At the LAK on r2SCAN geometries level, an O atom (bonded to 4 In at 2.10 to 2.64 Å) in amorphous 3:2:1 indium-gallium-zinc oxide (quenched structure 8, no defects) (remark: such values missed their lab check; a learned potential made the glass) shows a ¹⁷O quadrupole coupling C_Q (eQV_zz/h) of 2.73 MHz.
At the HSE06 on r2SCAN geometries level, an O atom (bonded to 2 In and 2 Zn; 3.60 Å from the defect) at an O vacancy (charge 0; the missing O was bonded to 1 In and 2 Zn; nearest metals Zn at 1.7 Å, In at 1.8 Å, Zn at 2.3 Å, Zn at 3.4 Å and Zn at 3.5 Å) in amorphous oxide of In and Zn in the atomic ratio 1:1 (remark: such values missed their lab check; a learned potential made the glass; the structure isn't a minimum in HSE06) shows a ¹⁷O quadrupole coupling C_Q (eQV_zz/h) of -1.74 MHz.
At the r2SCAN with semicore states level, an O atom (bonded to 4 In at 2.06 to 2.39 Å) in a-In2O3 (quenched structure 6, no defects) (remark: such values missed their lab check; a learned potential made the glass) shows a ¹⁷O quadrupole coupling C_Q (eQV_zz/h) of -1.63 MHz.
According to r2SCAN with semicore states, an O atom (bonded to 1 In and 3 Zn at 1.96 to 2.10 Å) in amorphous 2:1:2 indium-gallium-zinc oxide (quenched structure 6, no defects) (remark: such values missed their lab check; a learned potential made the glass) has a ¹⁷O quadrupole coupling C_Q (eQV_zz/h) of 2.67 MHz.